Calculated properties

| compound | system | functional | result |
|---|---|---|---|
| gaseous AcOEt⁺ | doublet, cation of: ethyl acetate | ωB97X-D3(BJ) | zero-point vibrational energy 3.178 eV |
| gaseous MgF(NH2)⁻ | doublet, anion of: amidofluoromagnesium | ωB97X-D3(BJ) | zero-point vibrational energy 0.680 eV; lowest normal-mode frequency (harmonic) 142 cm^-1; highest harmonic vibrational frequency 3633 cm^-1 |
| gaseous InBr3(CO)⁻ | doublet, in loosely held pieces, anion of: tribromo(carbonyl)indium | ωB97X-D3(BJ) | zero-point vibrational energy 0.209 eV; lowest normal-mode frequency (harmonic) 17 cm^-1; highest harmonic vibrational frequency 2225 cm^-1 |
| gaseous MoO2Cl2(SMe2)⁺ | doublet, rearranged, cation of: dichloro(dimethyl sulfide)dioxomolybdenum | ωB97X-D3(BJ) | zero-point vibrational energy 2.406 eV |
| gaseous TaO(NH2)2⁺ | singlet, cation of: diamidooxotantalum | ωB97X-D3(BJ) | zero-point vibrational energy 1.504 eV; lowest normal-mode frequency (harmonic) 174 cm^-1; highest harmonic vibrational frequency 3617 cm^-1 |
| gaseous SnCl(NH2)⁺ | doublet, cation of: amidochlorotin | ωB97X-D3(BJ) | zero-point vibrational energy 0.650 eV; lowest normal-mode frequency (harmonic) 69 cm^-1; highest harmonic vibrational frequency 3532 cm^-1 |
| gaseous FeF3 | name: iron trifluoride | ωB97X-D3(BJ) | zero-point vibrational energy 0.161 eV |
| gaseous SiH2Me⁻ | singlet, anion of: dihydrido(methyl)silicon | ωB97X-D3(BJ) | zero-point vibrational energy 1.355 eV; lowest normal-mode frequency (harmonic) 205 cm^-1; highest harmonic vibrational frequency 3081 cm^-1 |
| gaseous ZnMeBr⁺ | doublet, cation of: bromo(methyl)zinc | ωB97X-D3(BJ) | zero-point vibrational energy 0.917 eV; lowest normal-mode frequency (harmonic) 46 cm^-1; highest harmonic vibrational frequency 3222 cm^-1 |
| gaseous Hf(NMe2)2(OH) | name: bis(dimethylamido)(hydroxo)hafnium | ωB97X-D3(BJ) | zero-point vibrational energy 4.779 eV |
| gaseous MoCpF⁺ | quartet, cation of: (cyclopentadienyl)fluoromolybdenum | ωB97X-D3(BJ) | zero-point vibrational energy 2.383 eV |
| gaseous IrF3 | name: iridium trifluoride | ωB97X-D3(BJ) | zero-point vibrational energy 0.162 eV |
| gaseous TaO(OH)⁻ | doublet, anion of: hydroxooxotantalum | ωB97X-D3(BJ) | zero-point vibrational energy 0.394 eV |
| gaseous GaMe(dmae) | name: (2-dimethylaminoethoxo)(methyl)gallium | ωB97X-D3(BJ) | zero-point vibrational energy 4.951 eV |
| gaseous WF2Cl3 | name: trichlorodifluorotungsten | ωB97X-D3(BJ) | zero-point vibrational energy 0.239 eV; lowest normal-mode frequency (harmonic) 96 cm^-1; highest harmonic vibrational frequency 724 cm^-1 |
| gaseous NbFCl4⁺ | doublet, cation of: tetrachlorofluoroniobium | ωB97X-D3(BJ) | zero-point vibrational energy 0.217 eV; lowest normal-mode frequency (harmonic) 17 cm^-1; highest harmonic vibrational frequency 758 cm^-1 |